Computed values

Crystal; System; Functional; Remark; C_Q (e²qQ/h) of ⁶⁷Zn [MHz]
InGaZnO₄ (amorphous); "Zn atom (bonded to 4 O; 2.86 Å from the defect) at interstitial H (charge -1; as a hydroxyl; nearest metals Zn at 2.4 Å, Ga at 2.5 Å, Ga at 2.7 Å, Zn at 2.9 Å and Zn at 2.9 Å)"; HSE06 on r²SCAN geometries; "such values missed their lab check; a learned potential made the glass; it may ionize in a larger cell; metals trap two of the electrons, and in HSE06 such forms are almost never as stable as charge +1"; -19.9